First-principles data

| Compound | Case | Method | Remark | Result |
|---|---|---|---|---|
| low quartz (SiO2) | Si monovacancy paired with a H interstitial defect, charge -3, C1 symmetry, local vibrational mode: the 2nd highest of 3, a bend or wag of H across its bond to O | r²SCAN | may depend on the cell's size and k-points; may lie within the host's longitudinal optical band | wave number within the harmonic approximation 1259 1/cm; harmonic vibrational frequency with ¹⁸O substituted for ¹⁶O at an O site 1.05 Å from the defect H atom 1256 1/cm |
| H:Si(001)-2×1 | band of the Si-H stretch of SiH bonded to B and two Si (one mode per cell) at the reacting site after the step BH3(g) + H* → BH2* + H2(g) (at a surface Si atom), 2.4 nm² per periodic cell | GGA-PBEsol | the product may have lower forms | wave number (harmonic) 2048 1/cm |